According to revPBE, the cobalt nickel germanide CoNiGe2 (P2_1) (remark: doubtful: it includes the strain energy of another functional's geometry) has a formation energy of -0.12 eV/atom.
At the PBEsol level, ordered Sn0.125Si0.875 (Cm) shows a formation energy of 0.08 eV/atom.
According to PBEsol, NdIrGe3 (I4mm) has a formation energy of -0.72 eV/atom.
According to SevenNet-l3i5 (machine-learned potential), AsPF10 (P-1) (remark: doubtful: it includes the strain energy of another functional's geometry) has a formation energy of -2.27 eV/atom.